Simulation summary

Fe$_{1-x}$Pt$_{x}$ (x = 0.254) in Fm$\bar{3}$m, #225, random-alloy phase | r²SCAN (remark: The cell didn't keep the structure that is given, since it was strained by 25%, so its values are those of a distorted form) | formation energy: -0.16 eV per atom
Se$_{4}$Te$_{2}$W$_{3}$ in P$\bar{6}$m2, #187, (0001) surface, top layer Se, then W, Se and Te, from the bulk band edges | r²SCAN+rVV10 | ionization potential: 4.84 eV
CaF$_{5}$In in C2/c, #15, lanthanum dopant on a calcium site (La$_{\mathrm{Ca}}$) | r²SCAN with HSE06 band edges | zero phonon line (hole capture at charge 0): 5.65 eV | relaxation energy (hole capture at charge 0): 2.40 eV | mean phonon energy (hole capture at charge 0): 43 meV | lower bound on the Huang Rhys factor (hole capture at charge 0): 55.7 | classical barrier to nonradiative capture (hole capture at charge 0): 1.10 eV | emission peak if radiative (hole capture at charge 0): 3.25 eV
AgCl$_{4}$Mn in C2/c, #15 | r²SCAN+U+rVV10 | exfoliation energy: 13.9 meV/Å² | exfoliation energy: 57 meV/atom | layer ionisation energy: 6.95 eV | layer electron affinity: 6.59 eV
SSr$_{2}$ in P4/nmm, #129 | r²SCAN+rVV10 | nearest neighbours (Sr–S): 2.98 Å
F$_{3}$In$_{2}$ in C2/m, #12, (20$\bar{1}$) surface, top layer F, then In, from the bulk band edges | HSE06 | electron affinity: 3.48 eV
Mg$_{3}$O$_{4}$Zn in Cm, #8, cobalt dopant on a magnesium site (Co$_{\mathrm{Mg}}$), lattice site 2a (0.25 0 0.92), growth environment most favourable for its incorporation | r²SCAN with HSE06 band edges | formation energy with Fermi level in mid gap: 0.10 eV
spinel MgSe$_{4}$Y$_{2}$, magnesium antisite on the yttrium site (Mg$_{\mathrm{Y}}$) | r²SCAN+rVV10 with HSE06 band edges (remark: further charges may be stable) | emission width at 300 K (electron capture at charge 0): 0.43 eV